DFT results

At the r²SCAN+rVV10 level, As₂TeS₂ in C2, No. 5 shows a calculated band gap Eg of 1.24 eV.
According to r²SCAN, Th₂C₂As in C2/c, No. 15 has a magnetic moment of 0.00 μB/atom.
According to r²SCAN+rVV10, the TlSeS (100) surface in C2, No. 5 has a surface formation energy of 0.23 J/m².
According to r²SCAN+rVV10, the (101) surface of La2SnSe in I41/amd has a surface formation energy of 0.94 J/m².